With DFT-PBEsol, we obtain for TiHf3CN3 (Immm) a wavenumber of the lowest-lying optical phonon at the Brillouin zone centre (negative if imaginary) of 123.0 cm^-1, an EPC constant λ of 0.538 and an electronic mean free path at T = 300 K of 6.232 nm.
With DFT-r2SCAN, we obtain for Ge7C (Pmm2) a wavenumber of the lowest-lying optical phonon at the Brillouin zone centre (negative if imaginary) of 75.28 cm^-1.
With DFT-PBEsol, we obtain for Ni5Al3 (Cmmm) (+1% biaxial strain in the (100) plane) a wavenumber of the lowest-lying optical phonon at the Brillouin zone centre (negative if imaginary) of 118.9 cm^-1.
With DFT-r2SCAN, we obtain for Hg3SnMg2Se3Te3 (Cm) a wavenumber of the lowest-lying optical phonon at the Brillouin zone centre (negative if imaginary) of 23.71 cm^-1.
With DFT-PBEsol, we obtain for KBiF4 (I41/amd) a wavenumber of the lowest-lying optical phonon at the Brillouin zone centre (negative if imaginary) of -38.29 cm^-1, a ⟨ε∞⟩ of 2.834, a mean long-wavelength refractive index of 1.683 and a signed birefringence (nε − nω) of 0.063.
Calculations on Zr3Mg2 (R-3m) with DFT-r2SCAN yield a wavenumber of the lowest-lying optical phonon at the Brillouin zone centre (negative if imaginary) of 93.26 cm^-1.
With PET-OMat-S (machine-learned potential), we obtain for Al3RhCu2 (Cmmm) a wavenumber of the lowest-lying optical phonon at the Brillouin zone centre (negative if imaginary) of 62.97 cm^-1.
Calculations on Sc2CuAgSe4 (I-42m) (+1.5% uniaxial strain along [001], other dimensions held) with DFT-PBEsol yield a wavenumber of the lowest-lying optical phonon at the Brillouin zone centre (negative if imaginary) of 16.31 cm^-1, a ⟨ε∞⟩ of 8.321 and a mean long-wavelength refractive index of 2.885.
With DFT-HSE06, we obtain for Ta2NbGa2 (P4/mbm) (on the lattice of Ta2NbSi2) a wavenumber of the lowest-lying optical phonon at the Brillouin zone centre (negative if imaginary) of 94.38 cm^-1.
With DFT-r2SCAN, we obtain for MoLaN3 (Pmc2_1) a wavenumber of the lowest-lying optical phonon at the Brillouin zone centre (negative if imaginary) of 56.25 cm^-1.
Calculations on AgBC4N4 (P-43m) (-3% uniaxial strain along [001]) with DFT-r2SCAN yield a wavenumber of the lowest-lying optical phonon at the Brillouin zone centre (negative if imaginary) of 35.15 cm^-1, a ⟨ε∞⟩ of 2.440, a mean long-wavelength refractive index of 1.562 and a signed birefringence (nε − nω) of -0.018.
With DFT-HSE06, we obtain for PdKCsC2 (P3m1) (on the lattice of RbKPdC2) a wavenumber of the lowest-lying optical phonon at the Brillouin zone centre (negative if imaginary) of 40.44 cm^-1.